First-principles data

DFT (PBEsol) run on NaBiTi2O6 (Fm-3m) finished: cell volume per atom = 11 Å³/atom
DFT (PBEsol) run on monoclinic C3Nb4Ta2 (No. 12), C2/m ordering, 39% unlike pairs finished: cell volume per atom = 14 Å³/atom